grain boundary diffusion of Y along the Σ5 (210)[001] symmetric tilt grain boundary in fcc Rh was studied in DFT-r2SCAN (remark: this method missed its lab check), where its segregation energy from its most stable site in bulk Rh (negative if bound) equals -2.02 eV.